Stillinger-Weber (force field) gives monoclinic Cd3Zn2Se3STe (Cm, #8) (under uniaxial strain of +1% in the [010] direction) a volume of 26 Å³ per atom.